DFT results

YCu3V4O12 in Im-3 by DFT (r2SCAN) → incompressibility 237 GPa